Computed values

PET-OMat-S (machine-learned potential) predicts that Ga₂BP₃ (P3m1, No. 156) has a formation enthalpy of -0.20 eV per atom.

r²SCAN gives LuYO₃ (P2/m, No. 10) a formation enthalpy of -3.81 eV per atom.

r²SCAN gives LuRu₃B (Pm3̄m, No. 221) a formation enthalpy of -0.34 eV per atom.

HSE06 gives Cs₂Ag₂TiSe₄ (C222, No. 21) (remark: doubtful: it includes the strain energy of another functional's geometry) a formation enthalpy of -1.09 eV per atom.